First-principles data

## Ni₄Ga₃Ge (space group R3)
r2SCAN, from the Fermi surface results
average unscreened plasma frequency: 4.15 eV

## Nb14S5 (space group Pnma), (100) surface
DFT (r2SCAN) results
remark: on (100), next to Nb
DFT-r2SCAN reaction barrier for H₂O dissociation from the adsorbed molecular precursor: 0.19 eV
r2SCAN dissociative adsorption energy of H₂O (adjacent fragments): -3.38 eV
H₂O dissociation TS energy (r2SCAN): -0.696 eV

## NbNi₆Te₂ (space group I4mm), compare: mixture
RPBE against the same mixture relaxed again results
ΔE_RPBE vs. competing-phase mixture: 38 meV per atom

## PtZn₁₅Sn₁₆Sb₃₂ (space group P4̄)
HSEsol results
average volume per atom: 30.8 Å3/atom

## ZnO2 (space group Pa-3)
r2SCANh results
computed minimum direct energy gap: 4.20 eV
ρ: 5.64 g/cm3
decomposition energy (negative if stable): 225 meV per atom
experimental value: density 5.6 g/cm³ (cubic, X-ray density, Z = 4)

## LaScAl₄ (space group R3̄m)
r2SCAN+rVV10 results
computed energy band gap: 0.00 eV

## Hf₅Si₄ (space group P4₁2₁2), dilute Fe solute
DFT (r2SCAN) results
Fe solution enthalpy: 0.49 eV
enthalpy of solution of Fe at saturation: 0.83 eV
Fe solute misfit volume ΔV: -9.1 Å3

## Ca₂Al₂Sn₂O₉ (space group Pbcn)
DFT (r2SCAN) results
computed energy band gap: 3.78 eV